Calculated properties

all-electron r2SCAN ΔSCF on r2SCAN+rVV10 geometries gives a C atom (bonded to H, 2 C and Ru; one of 10 alike) of gaseous bis(cyclopentadienyl)ruthenium (RuCp2) (isolated, in vacuum) (remark: its lab check passed, but lacked some of these elements) a C 1s binding energy shift relative to C bonded to 4 H in gas-phase CH4 of -0.77 eV.

r2SCAN gives a Zn atom occupying a N lattice site (ZnN) in N1 Nb1 [P-6m2] a net Bader charge of zinc of -0.68 e, a μ(Zn) of 0 Bohr magnetons, an Ω_rel of 11.3 Å3, a nearest Zn–Nb separation of 2.35 Å and a nearest Zn–N separation of 2.92 Å.

HISS predicts that an Au atom occupying a Ti lattice site (AuTi) in rutile TiO2 [P4_2/mnm] (total spin moment of 1 μB in the -2 charge state and 0 μB in the -3 charge state, with a metastable structure in the -2 charge state) (remark: depends on the cell's size; a lower state was found; such values missed their lab check) has a vertical photoluminescence energy for electron capture at charge -2 of 0.08 eV and a vertical photoionisation energy for electron release from charge state -3 of 1.74 eV.

rev-vdW-DF2//r2SCAN+rVV10 gives the etch step (*O)SiF3 + HCl(g) + NH3(g) → *OH + NH3(g) + SiClF3(g) (HCl breaking the last Si-O back bond, with NH3 as the proton's relay; once the site has reacted with 2 HF) on α-cristobalite SiO2(101) at a single-silanol coverage of 4.9 groups/nm² (1.63 nm² surface cell) (remark: not checked against measurements; a proton is already shared or passed in the adsorbed state) a combined adsorption energy E_ads of both molecules in the pre-reaction complex (negative if favourable) of -1.92 eV.

r2SCAN on HSE06 geometries predicts that the Zr–Y complex (ZrAl–YAl) in α-Al2O3 [R-3c] (charge -1, spin 1, about C1 symmetry, nucleus: Zr with 6 O at 2.09 to 2.22 Å, part of the defect and with the most spin) (remark: hardly checked against measurements for such a metal; the orbital term is left out, and may be large; the isotropic part lacks core polarization; in a test radical the isotropic part was over 25% off the all-electron value) has an anisotropic component (A∥ − A_iso)/2 of the ⁹¹Zr hyperfine tensor of -10.6 MHz.

G0W0@ωB97X-D3(BJ)//ωB97X-D3(BJ) predicts that gaseous CF3CN (name: trifluoroacetonitrile) has a binding energy of the occupied level numbered 1 from the HOMO, degenerate sets counted once of 14.3 eV, a binding energy of the occupied level numbered 2 from the HOMO, degenerate sets counted once of 14.7 eV, a binding energy of the occupied level numbered 3 from the HOMO, degenerate sets counted once of 16.5 eV, a binding energy of the occupied level numbered 4 from the HOMO, degenerate sets counted once of 16.8 eV, a binding energy of the occupied level numbered 5 from the HOMO, degenerate sets counted once of 17.1 eV and a binding energy of the occupied level numbered 6 from the HOMO, degenerate sets counted once of 18.1 eV.

harmonic transition-state theory on r2SCAN+rVV10//rev-vdW-DF2 predicts that SiH3CH3* → CH3* + SiH3* on Si-terminated NbSi2(10-12) with 3.9 N(CH3)2 nm⁻² preadsorbed (surface cell area 1.53 nm²) (remark: the same calculation in rev-vdW-DF2 missed its lab check on clean surfaces' barriers; the surface itself rearranges; the layer rearranges into a higher form than its reference, and a lower one may exist) has a lg(k_rev/s⁻¹) at 300 °C, site-normalised, unit coverages of -6.2 and a log10 of the reactive sticking coefficient at 300 °C, neglecting site blocking by the layer of -19.2.

rev-vdW-DF2 predicts that CHCCHCHCO/Pt(111) has a net charge of the adsorbed species by Bader analysis of -0.13 e, an adsorption-induced work function change at a coverage of one adsorbate per 1.29 nm² of -0.53 eV and an ω_max of the adsorbate (harmonic) of 3052 cm-1.

optB88-vdW//rev-vdW-DF2 gives dissociation of adsorbed Rh(PF3) into Rh* and PF3* on Rh(100) (remark: the same calculation in rev-vdW-DF2 missed its lab check; a ligand is bound by another atom than usual; the saddle is mainly another motion than the bond's breaking) a forward activation barrier from the adsorbed reactant of 0.02 eV.

r2SCAN predicts that Ga on Si's site near the interface of Si3N4 on the polar faces of GaN (5.6 Å into the amorphous Si3N4 from interface 1, the Ga face, (0001), of GaN against Si3N4, at a site bonded to 4 N) (remark: one site in one model; includes a wider rearrangement of the stack; involves a charge at which the stack's own anions bond to each other; its depth differs with its charge; the same calculation in HSE06 missed its lab check) has an effective correlation energy U for defect charge q = 0 of 0.10 eV.

r2SCAN+rVV10 predicts that the reaction 1/2 Cl2(g) → Cl(surface) on bare Au(111) following chlorine adsorption, 1.1 × 10¹⁴ cm⁻² Cl added (0.87 nm² surface cell) (remark: this method missed its lab check) has a mean energy of reaction for building up this coverage from zero of -1.34 eV.

ωB97M-V/SMD//B3LYP-D4 with 12 explicit outer waters plus a DLPNO-CCSD(T) correction found without them gives [Pt(C2H3N3)(H2O)3]²⁺(aq) + C2H3N3(aq) ⇌ [Pt(C2H3N3)2(H2O)2]²⁺(aq) + H2O (ligand, in any protonation state: 1,2,4-triazole) (remark: the same calculation in ωB97M-V/SMD missed its lab check; the method's mean absolute error on like measurements is 2.3 log units; a structure keeps a stray imaginary mode) a log10 of the association constant at 25 °C of 11.8.

HSE06 predicts that the Si–C complex (SiB–CN) in B1 N1 [F-43m] (charge +1, spin 1/2, about C3v symmetry, nucleus: N with 4 B at 1.56 to 1.58 Å, 2.43 Å from the atom with the most spin, mean of 3 alike) (remark: probably depends on the cell's size) has a spin-up minus spin-down p occupation in the atom's PAW sphere of 0.057 electrons.

r2SCAN+rVV10//rev-vdW-DF2 gives SiH3F(ads) → SiH2F(ads) + H(ads) on HfSi(210) (Si termination, b < c < a setting) (remark: not checked against measurements) a reaction energy at infinite separation of the adsorbed species of 0.17 eV.

RPBE ΔSCF on r2SCAN+rVV10 geometries predicts that a Cl atom (bonded to W, and to 3 Mo of the surface; one of 2 alike) of intact adsorbed WCl5 on pristine molybdenum (110) substrate (adsorbed at a surface density of 0.89 × 10¹⁴ per cm²) (remark: its lab check passed, but had no case like this; at best metastable, as a reacted form is lower) has a Cl 2p3/2 binding energy (referenced to the Fermi level, calibrated to one measured line) of 199.53 eV.

optB86b-vdW predicts that monolayer GaSe-type InTe on a polar monolayer of α-In2Se3-type Ga2Se3 (√3×√3 on 2×2 cells, rotated by 30°, the polar layer strained to fit, the polar layer's dipole away from GaSe-type InTe, which lies on its sixfold side) (remark: not checked against measurements) has an electrostatic potential difference (top vacuum minus bottom vacuum) of -1.020 V.

PBEsol ΔSCF on r2SCAN+rVV10 geometries gives a C atom (in C2H5; bonded to 3 H and C; one of 3 alike) of reacted AlEt3 (split into Al (on N) and 3 × C2H5 (on Si)) on bare (0001) β-Si3N4 (adsorbed at a surface density of 0.67 × 10¹⁴ per cm²) (remark: not checked against measurements; the surface is metastable, as it has a lower form; other products may be lower) a C 1s chemical shift ΔEb against C with 3 H and one C as neighbours in a free triethylaluminium (TEAl) molecule of -0.58 eV.

PBEsol ΔSCF on r2SCAN geometries predicts that Al on Y's site next to F on O's site in cubic Y2O3 [Ia-3] (charge -1, on the Y site with 6 O at 2.25 to 2.33 Å, atom: F with 3 Y at 2.26 to 2.38 Å and 2 O at 2.82 to 2.83 Å, part of the defect) (remark: such values missed their lab check, which had only other elements) has a ΔEB(F 1s) relative to F_O (q = +1) of -1.11 eV.

binary-encounter-Bethe (BEB) theory on G0W0 levels//ωB97X-D3(BJ) gives gaseous Al(OEt)2 (name: diethoxoaluminium) (remark: not checked against measurements) a Maxwellian electron-impact ionization rate coefficient at Te = 2 eV of 5e-16 m³/s, a Maxwellian electron-impact ionization rate coefficient at Te = 3 eV of 3.8e-15 m³/s, a Maxwellian electron-impact ionization rate coefficient at Te = 5 eV of 2.4e-14 m³/s and a Maxwellian electron-impact ionization rate coefficient at Te = 10 eV of 1.3e-13 m³/s.

CCSD(T)//ωB97X-D3(BJ) predicts that the protonolysis reaction SiClI3(g) + HI(g) → SiI4(g) + HCl(g) (remark: the same calculation in ωB97M-V missed its lab check on activation energies; its basis overbinds saddles with such heavy atoms, so the barrier is probably too low) has a H(TS) − H(separated reactants) at 298 K on the singlet (S = 0) surface of 176.8 kJ/mol.

HSE06 gives an Au interstitial (Au_i) in c-BP an Au–B nearest-neighbour bond length for charge +1 of 2.00 Å, an Au–B nearest-neighbour bond length for charge 0 of 2.02 Å and an Au–B nearest-neighbour bond length for charge -1 of 1.95 Å.

r2SCAN ΔSCF on r2SCAN+rVV10 geometries predicts that a C atom (bonded to 3 C and Ru) of intact adsorbed Ru(EtCp)2 on bare Cu(100) (coverage 0.99 per nm²) (remark: its lab check passed, but had no case like this; partly dissociated, with a bond stretched by over 18%) has a C 1s binding energy (referenced to the Fermi level, calibrated to one measured line) of 284.92 eV.

HSE06 predicts that the W–Al complex (WHf–AlHf) in m-HfO2 (charge -2, spin 3/2, about C1 symmetry, nucleus: Hf with 7 O at 2.02 to 2.27 Å, 3.36 Å from the atom with the most spin) (remark: hardly checked against measurements for such a metal; the isotropic part lacks core polarization) has a hafnium-177 hyperfine interaction tensor eigenvalue closest to zero of 6.82 MHz, a ¹⁷⁷Hf A-tensor eigenvalue of intermediate magnitude of 7.40 MHz and a largest-magnitude principal value of the ¹⁷⁷Hf hyperfine tensor of 7.70 MHz.

RPBE on r2SCAN geometries predicts that V-for-W substitution in amorphous W64B20N16 (averaged over sites) (remark: not checked against measurements; a learned potential made the glass; sites were chosen for an easy hop of the host's atom) has an attractive interaction energy with a neighbouring W vacancy (negative if repulsive) of -0.06 eV, an energy barrier for hopping into an adjacent W vacancy of 0.65 eV and a ΔQ relative to W self-diffusion (ΔEm − Eb, vacancy mechanism, Eb > 0 for attraction) of -0.05 eV.

PBE0-D3(BJ) on r2SCAN+rVV10 geometries predicts that the reaction In-O + HCl → In-Cl + H-O of one molecule with one In-O bond in non-crystalline In2O3 (one site picked for a low TS, d(In–O) = 2.33 Å, CN(attacked In) = 6 O, CN(leaving O) = 4 In, ∠In–O–In = 105°, 120°, 134° to the bond) (remark: a learned potential made the glass) has a theoretical band gap at Γ of the host cell before the molecule is added of 2.91 eV.

RPBE//rev-vdW-DF2 predicts that the reaction HI* → H* + I* on Ru(0001) precovered with 1.3 dmbd per nm² (1.59 nm² cell, dmbd: 2,3-dimethylbutadiene) has a forward activation barrier from the adsorbed reactant of 0.23 eV and a reverse activation barrier from the separately adsorbed products of 2.51 eV.

HSE06 gives Tc on Zn's site in wurtzite ZnO [P63mc] (in its lowest form at each charge) (remark: not checked against measurements) a relaxation volume for q = +3, EF at the VBM of 17.1 Å3, a relaxation volume in charge state +3 with the Fermi level at the conduction band minimum of 24.9 Å3, a linear strain dependence of the formation energy under in-plane biaxial tension on (001), defect charge +3, Fermi level pinned at the valence band edge of -254 meV/% and a dE_f/dε (uniaxial stress ∥ [100], tensile ε > 0, q = +3, EF = E_VBM) of -72 meV/%.

optB88-vdW on rev-vdW-DF2 geometries gives an ordered monolayer of the sulfonic acid C12H26O3S (R-SO3H → RSO3* + H*, R = dodecyl, H* on a surface anion) on clean (100) facet of MgO (4.55 molecules per square nanometre, with 2 in the computational cell) (remark: this kind of calculation missed its lab check; such changes were mostly too negative) a coating-induced vacuum level shift without band bending of 1.30 eV.

PBE0-D3(BJ)//ωB97X-D3(BJ) gives the gas-phase dissociative electron attachment e⁻ + Te(NHMe)(NEtMe) → Te(NHMe) + NEtMe⁻ (remark: not checked against measurements) a minimum energy thermochemically required for the reaction at 0 K of 1.19 eV.

r2SCAN gives an O atom (neighbours Ga at 1.93 Å (which has 5 O), In at 2.16 Å (5 O), In at 2.20 Å (6 O), In at 2.25 Å (5 O); 2.39 Å from the defect) at an O vacancy holding one H (charge +1; as H on metal; the missing O was bonded to 2 In and 2 Ga; nearest metals Ga at 2.0 Å, In at 2.0 Å, In at 2.2 Å, Ga at 2.5 Å and Ga at 3.7 Å) in a-InGaO (In:Ga = 2:1) (remark: such values missed their lab check; a learned potential made the glass) a ¹⁷O quadrupole coupling constant (C_Q) of 3.38 MHz and an asymmetry parameter η of the electric field gradient tensor of 0.82.

HSE06 predicts that an O vacancy near the interface of nitrided SiO2 on 4H-SiC(11-20) (2.6 Å from interface 1 in a-SiO2, coordinated by 2 Si) (remark: one site in one model; shallow levels aren't counted) has a charge state of lowest formation energy for EF from Ev to Ec of 4H-SiC of 0.00 e.

r2SCAN+rVV10 predicts that the reaction C=C + NH3 → C(NH2)-CH of one molecule with one C=C bond in hydrogenated a-C containing 36 atom % H (C96H54 supercell) (at one 1.36 Å bond picked for a low transition state, with the attacked C bonded to 3 C, and the double bond's other C to 3 C at angles of 117° and 124° to the bond, in the product) (remark: the glass is a bond-switching model) has an atoms-in-molecules (AIM) charge on the C undergoing attack of 0.38 e, a Bader charge of the other carbon atom of the double bond of 0.03 e, a net atomic charge of the molecule's N from Bader analysis of -1.16 e and a Bader effective charge of the H atom that undergoes transfer of 0.02 e.